crystal & system & functional & remark & result \\
\hline
Ru(0001), with a quarter layer of O in hcp hollows (2×2) & reaction O-[C3H9Si]* + Hf(NMe2)4 → O-Hf(NMe2)3* + [C3H9Si]NMe2 (Hf(NMe2)4 = tetrakis(dimethylamido)hafnium) at a full inhibitor layer of (dimethylamino)trimethylsilane (bound by SiMe3(NMe2) → SiC3H9* + C2H6N*; 1.1 per nm²), 1.76 nm² cell, gas at 10 Pa & transition-state theory on optB88-vdW//r²SCAN+rVV10 & not checked against measurements; a higher saddle may lie on the way; an unconfirmed saddle; with estimated vibrations & Arrhenius E$_{a}$ of the reaction from the adsorbed state at 250 °C 0.93 eV; lg(k/s⁻¹) for the reaction starting from the adsorbed state, 250 °C 0.7; common logarithm of the rate coefficient for the reverse process (per second) at 250 °C -5.1; log10 γ (γ = reaction probability per collision) at 250 °C -8.1 \\
amorphous HfO$_{2}$ surface with an OH density of 6.7 nm⁻² & diethylzinc adsorbed, 1.19 nm² supercell, gas pressure 10 Pa & transition-state theory on r²SCAN+rVV10 & not checked against measurements; one patch of a glass that a learned potential made & log10 of the fractional coverage of physisorbed or chemisorbed intact molecules in equilibrium with the gas at 250 °C, not counting reactions -3.5 \\
a-Si$_{2}$N$_{2}$O with mixed termination (1.7 NH$_{2}$ + 3.4 OH + 3.4 NH per nm²) & reaction N-H* + Hf(MeCp)2Me(OMe) → N-Hf(MeCp)2Me* + MeOH (Hf(MeCp)2Me(OMe) = methoxo(methyl)bis(methylcyclopentadienyl)hafnium), 1.18 nm² periodic slab model & HSE06-D3(BJ)//r²SCAN+rVV10 & r2SCAN+rVV10 missed its lab check on barriers; its edge-sharing tetrahedra may be unusually reactive; one patch of a glass that a learned potential made; the slab has a lower form & activation barrier from the adsorbed state 1.31 eV; E$_{TS}$ relative to the separated reactants 0.02 eV \\
bare TiN(100) & reaction Ru(EtCp)(NC4H4) → C11H12NRu* + H* (by C-H scission, on the surface's metal atoms; Ru(EtCp)(NC4H4) = (ethylcyclopentadienyl)(pyrrolyl)ruthenium) at a full inhibitor layer of bis(dimethylamino)dimethylsilane (bound by SiMe2(NMe2)2 → SiC4H12N* + C2H6N*; 1.1 per nm²), 1.78 nm² cell, gas at 10 Pa & transition-state theory on r²SCAN+rVV10 & not checked against measurements; an unconfirmed saddle; assumes that the H is carried off; its electronic state is in doubt; with estimated vibrations & log10 of the net rate per site in s⁻¹ at 150 °C, ignoring competing reactions -12.3; log10 of the net rate per site in s⁻¹ at 250 °C, ignoring competing reactions -10.2; log10 of the net rate per site in s⁻¹ at 350 °C, ignoring competing reactions -8.7 \\
Mo(110), with half a layer of O in threefold hollows (2×1) & bis(ethylcyclopentadienyl)ruthenium adsorbed on a full inhibitor layer of butanethiol (bound by BuSH → C4H9S* + ½ H2; 5.0 per nm²), 1.82 nm² cell, gas at 10 Pa & transition-state theory on rev-vdW-DF2//r²SCAN+rVV10 & not checked against measurements; with estimated vibrations & log10 of the fractional coverage of physisorbed or chemisorbed intact molecules in equilibrium with the gas at 250 °C, not counting reactions -8.4 \\
bare Cu(111) surface & reaction Hf(NMe2)4 → Hf(NMe2)3* + NMe2* (Hf(NMe2)4 = tetrakis(dimethylamido)hafnium) at a full inhibitor layer of octylphosphonic acid (bound by OctPO3H2 → PC8H18O3* + ½ H2; 5.4 per nm²), less one molecule per cell,, 1.48 nm² supercell, gas pressure 10 Pa & transition-state theory on optB88-vdW//r²SCAN+rVV10 & not checked against measurements; a surface atom is drawn up, over an unknown barrier; from a constrained structure, not a true saddle; its electronic state is in doubt; the inhibitors move aside, over an unknown barrier; the reference layer relaxed to a lower form; with estimated vibrations & lg(k/s⁻¹) for the reaction starting from the adsorbed state, 250 °C -35.2 \\
bare W(110) surface & tris(methylcyclopentadienyl)yttrium adsorbed, 1.13 nm² supercell, gas pressure 10 Pa & transition-state theory on r²SCAN+rVV10 & crowded by its periodic images; the adsorbed molecule has a nearly broken bond & log10 of the fractional coverage of physisorbed or chemisorbed intact molecules in equilibrium with the gas at 250 °C, not counting reactions 0.0 \\
dimerized Si(100)-(2×1) surface saturated with one Cl atom per dimer atom & reaction Cl* + Hf(MeCp)2Me(OMe) → Me* + Hf(MeCp)2Cl(OMe) (Hf(MeCp)2Me(OMe) = methoxo(methyl)bis(methylcyclopentadienyl)hafnium), 1.18 nm² supercell, gas pressure 10 Pa & transition-state theory on HSE06-D3(BJ)//r²SCAN+rVV10 & r2SCAN+rVV10 missed its lab check on sticking probabilities; a lower path may exist; the saddle covers only part of the step & log10 of the net rate per site in s⁻¹ at 150 °C, ignoring competing reactions -4.0; log10 of the net rate per site in s⁻¹ at 250 °C, ignoring competing reactions -3.8; log10 of the net rate per site in s⁻¹ at 350 °C, ignoring competing reactions -3.6; log10 of the net rate per site in s⁻¹ at 450 °C, ignoring competing reactions -3.5 \\
methylated amorphous SiO2 (a model of SiOCH), with 2.8 Si-CH3 and 1.4 OH per nm² & reaction [C2H3O2]* + Ru(acac)2(CO)2 → [C2H3O2]Ru(acac)2(CO)* + CO (Ru(acac)2(CO)2 = bis(acetylacetonato)dicarbonylruthenium) at a full inhibitor layer of acetic acid (bound by AcOH + OH* → C2H3O2* + H2O; 0.7 per nm²), 1.45 nm² cell & optB88-vdW//r²SCAN+rVV10 & not checked against measurements; crowded by its periodic images; one patch of a glass that a learned potential made; the slab may have a lower form & activation barrier from the adsorbed state 2.86 eV \\
amorphous Si3N4 with 4.3 NH2 and 4.3 NH per nm², carrying the product of N-H* + CoCp2 → N-Co(C5H5)* + CpH & reaction Co(C5H5)* + H2 → CoH* + CpH, 1.16 nm² supercell, gas pressure 10 Pa & transition-state theory on r²SCAN+rVV10 & not checked against measurements; a bond of the adsorbed molecule is much longer than in the gas; includes a rearrangement of the surface; its edge-sharing tetrahedra may be unusually reactive; one patch of a glass that a learned potential made; the precursor's own reaction is doubtful; the reference surface relaxed to a lower form; the slab has a lower form & log10 of the net rate per site in s⁻¹ at 150 °C, ignoring competing reactions -10.1; log10 of the net rate per site in s⁻¹ at 250 °C, ignoring competing reactions -6.8; log10 of the net rate per site in s⁻¹ at 350 °C, ignoring competing reactions -4.6; log10 of the net rate per site in s⁻¹ at 450 °C, ignoring competing reactions -3.0 \\
(0001)-oriented AlN (uppermost Al sites ¾ NH$_{2}$, ¼ NH$_{3}$) with N-bound MoO$_{2}$Br left by HBr elimination between MoO$_{2}$Br$_{2}$ and a surface N-H group & reaction MoO2Br* + H2 → MoHO2* + HBr, 1.00 nm² periodic slab model & rev-vdW-DF2//r²SCAN+rVV10 & not checked against measurements; the polar slab has an unscreened field; the precursor's own reaction is doubtful & reaction energy from the separated reactants to the separated products 1.44 eV \\
amorphous Al$_{2}$O$_{3}$ surface with an OH density of 7.2 nm⁻² & (cyclopentadienyl)indium adsorbed on a full inhibitor layer of (dimethylamino)trimethylsilane (bound by SiMe3(NMe2) + H* → SiC3H9* + C2H7N; 2.7 per nm²), 1.11 nm² periodic slab model & transition-state theory on r²SCAN+rVV10 & not checked against measurements; one patch of a glass that a learned potential made; the slab has a lower form; with estimated vibrations & Arrhenius activation energy of molecular desorption at 250 °C 0.48 eV; log10 of the attempt frequency for molecular desorption in s⁻¹ at 250 °C 16.1; log10 k$_{des}$ (k$_{des}$ in s⁻¹) for desorption of the intact molecule at 150 °C 10.4; log10 k$_{des}$ (k$_{des}$ in s⁻¹) for desorption of the intact molecule at 250 °C 11.5; log10 k$_{des}$ (k$_{des}$ in s⁻¹) for desorption of the intact molecule at 350 °C 12.2 \\
amorphous-like RuO$_{2}$ layer on Ru(0001) with 3.8 surface OH per nm² (modelling Ru's native oxide) & reaction C6H6N* + H2O → aniline + OH* at a full inhibitor layer of aniline (bound by aniline + OH* → C6H6N* + H2O; 3.8 per nm²), 1.57 nm² periodic slab model & RPBE//r²SCAN+rVV10 & r2SCAN+rVV10 missed its lab check on layers' densities and losses; its electronic state is in doubt; one patch of a glass that a learned potential made & ΔE$_{rxn}$ (separated reactants → adsorbed products) 1.07 eV; reaction energy from the separated reactants to the separated products 0.10 eV \\
hexagonal-phase La$_{2}$O$_{3}$(0001) hydroxylated to 10.0 OH groups/nm² & reaction C4H9S* + H* → BuSH at a full inhibitor layer of butanethiol (bound by BuSH + OH* → C4H9S* + H2O; 5.8 per nm²), 1.20 nm² periodic slab model & rev-vdW-DF2//r²SCAN+rVV10 & r2SCAN+rVV10 missed its lab check on layers' densities and losses; the slab has a lower form; the surface has many forms, and lower ones may exist & activation barrier 0.69 eV; heat of reaction at the DFT energy level (ΔE), to adsorbed products 0.59 eV; reaction energy to the separated products 1.28 eV; reaction energy for desorption of the gaseous product 0.69 eV \\
amorphous MoO$_{3}$ with 4.1 OH/nm² (native-oxide model for Mo) after O-H* + MoO$_{2}$Br$_{2}$ → O-MoO$_{2}$Br* + HBr & reaction MoO2Br* + H2 → MoHOBr(OH)*, 1.46 nm² periodic slab model & HSE06-D3(BJ)//r²SCAN+rVV10 & not checked against measurements; one patch of a glass that a learned potential made; the precursor's own reaction is doubtful; the reference surface relaxed to a lower form & ΔE$_{rxn}$ (separated reactants → adsorbed products) 0.15 eV \\
amorphous Ta$_{2}$O$_{5}$ surface with an OH density of 4.7 nm⁻² & reaction O-H* + Ru(PhEt)(Et-chd) → O-Ru(PhEt)(Et-chd·H)* (Ru(PhEt)(Et-chd) = (1-ethyl-1,4-cyclohexadiene)(ethylbenzene)ruthenium), 1.27 nm² supercell, gas pressure 10 Pa & transition-state theory on rev-vdW-DF2//r²SCAN+rVV10 & this method missed its lab check on sticking probabilities; a lower path may exist; a structure isn't fully relaxed; one patch of a glass that a learned potential made; the path runs on past a lower product; the product can fall back, so it assumes a further step that takes 1 s; the slab has a lower form & log10 of the net rate per site in s⁻¹ at 150 °C, ignoring competing reactions -10.0; log10 of the net rate per site in s⁻¹ at 250 °C, ignoring competing reactions -11.2; log10 of the net rate per site in s⁻¹ at 350 °C, ignoring competing reactions -12.0; log10 of the net rate per site in s⁻¹ at 450 °C, ignoring competing reactions -12.6 \\
bare Pt(111) & reaction Ru(EtCp)(NC4H4) → Ru(EtCp)* + NC4H4* (Ru(EtCp)(NC4H4) = (ethylcyclopentadienyl)(pyrrolyl)ruthenium), 1.07 nm² cell & RPBE//r²SCAN+rVV10 & r2SCAN+rVV10 missed its lab check on barriers; a lower, reacted state exists; its electronic state is in doubt & activation barrier from the adsorbed state 1.13 eV \\